Simulation summary

Ti2CuAg3 [P-6m2], +1.5% biaxial strain in the (11-20) plane by EAM (force field) → total energy per atom referenced to zero strain 3.763 meV atom⁻¹, ⟨σ_∥⟩ (tension positive) 2.249 GPa
rhombohedral Sc₂GeTe₄ [#166] by HSE06+D3(BJ) → density of states N(E) averaged over approximately E_F ± 0.2 eV 0.521 states/eV per atom
tetragonal MnRe₃Ga₄Si₄ [#107], -1.5% uniaxial deformation along [110] by r2SCAN → mean atomic volume 13 Å³ per atom
cubic Mg₃ZnSi₂ [#224] by HSE06 → polycrystalline longitudinal sound velocity 6.649 km/s, transverse wave speed c_T in a polycrystalline solid 4.014 km/s, θ_D^el 484.8 K